Task: estimate the DD-RSH-CAM result for tantalum at an interstitial site in rhombohedral AlLaO3 (remark: this charge state isn't settled).
Answer: d_min(Ta–O), q = +2 1.92 Å, d_min(Ta–O), q = +1 2.03 Å, d_min(Ta–O), q = 0 2.03 Å and d_min(Ta–O), q = -1 2.12 Å